DFT results

BiSb3Sn4O14 (R-3m) was studied in BLYP (remark: doubtful: it includes the strain energy of another functional's geometry), where its energy of mixing ΔE_mix (reference states: Bi₂Sn₂O₇ and Sb₂Sn₂O₇, both in space group Fd3̄m) equals -0.645 meV/atom.